Within HSE06 + spin-orbit coupling, holes in Tl2P2S6 [#71] is found to have a thermopower at 900 K for a doping level of 1e+18 cm⁻³ of 777 μV/K, a thermopower at 900 K for a doping level of 1e+19 cm⁻³ of 579 μV/K, a thermopower at 900 K for a doping level of 1e+20 cm⁻³ of 380 μV/K and a thermopower at 900 K for a doping level of 1e+21 cm⁻³ of 179 μV/K.
Electrons in AgMg2AlTe4 [#121] was studied in r2SCAN + spin-orbit coupling, where its thermopower at 900 K for a doping level of 1e+18 cm⁻³ equals -484 μV/K, its thermopower at 900 K for a doping level of 1e+19 cm⁻³ equals -300 μV/K, its thermopower at 900 K for a doping level of 1e+20 cm⁻³ equals -188 μV/K and its thermopower at 900 K for a doping level of 1e+21 cm⁻³ equals -118 μV/K.
Within HSE06 + spin-orbit coupling, holes in Sr3Si2As4 [#15] is found to have a thermopower at 900 K for a doping level of 1e+18 cm⁻³ of 702 μV/K, a thermopower at 900 K for a doping level of 1e+19 cm⁻³ of 505 μV/K, a thermopower at 900 K for a doping level of 1e+20 cm⁻³ of 310 μV/K and a thermopower at 900 K for a doping level of 1e+21 cm⁻³ of 128 μV/K.
Within r2SCAN + spin-orbit coupling, holes in ordered Hf0.5Zr0.5S3 [#6] is found to have a thermopower at 900 K for a doping level of 1e+18 cm⁻³ of 765 μV/K, a thermopower at 900 K for a doping level of 1e+19 cm⁻³ of 573 μV/K, a thermopower at 900 K for a doping level of 1e+20 cm⁻³ of 376 μV/K and a thermopower at 900 K for a doping level of 1e+21 cm⁻³ of 190 μV/K.
Electrons in SrAu2SnSe4 [I222] was studied in r2SCAN + spin-orbit coupling (remark: The undoped crystal's own electrons and holes change the coefficient by 10 μV/K or more up to 10¹⁸ per cm³ at 900 K, and the second set's often at heavier doping and lower temperature too. Those values hang on the gap, and on giving electrons and holes the same relaxation time. r2SCAN usually makes a gap too narrow. HSE06 gives these bands a gap of 1.28 eV), where its thermopower at 900 K for a doping level of 1e+18 cm⁻³ equals -486 μV/K, its thermopower at 900 K for a doping level of 1e+19 cm⁻³ equals -465 μV/K, its thermopower at 900 K for a doping level of 1e+20 cm⁻³ equals -279 μV/K and its thermopower at 900 K for a doping level of 1e+21 cm⁻³ equals -118 μV/K.
Within HSE06 + spin-orbit coupling, holes in K2Cd(N3)4 [C2/m] is found to have a thermopower at 900 K for a doping level of 1e+18 cm⁻³ of 805 μV/K, a thermopower at 900 K for a doping level of 1e+19 cm⁻³ of 607 μV/K, a thermopower at 900 K for a doping level of 1e+20 cm⁻³ of 409 μV/K and a thermopower at 900 K for a doping level of 1e+21 cm⁻³ of 212 μV/K.
Holes in GeP2Se6 [R3] was studied in HSE06 + spin-orbit coupling, where its thermopower at 900 K for a doping level of 1e+18 cm⁻³ equals 360 μV/K, its thermopower at 900 K for a doping level of 1e+19 cm⁻³ equals 603 μV/K, its thermopower at 900 K for a doping level of 1e+20 cm⁻³ equals 412 μV/K and its thermopower at 900 K for a doping level of 1e+21 cm⁻³ equals 218 μV/K.
Holes in Y2RhSbO7 [#74] was studied in HSE06 + spin-orbit coupling, where its thermopower at 900 K for a doping level of 1e+18 cm⁻³ equals 695 μV/K, its thermopower at 900 K for a doping level of 1e+19 cm⁻³ equals 497 μV/K, its thermopower at 900 K for a doping level of 1e+20 cm⁻³ equals 300 μV/K and its thermopower at 900 K for a doping level of 1e+21 cm⁻³ equals 117 μV/K.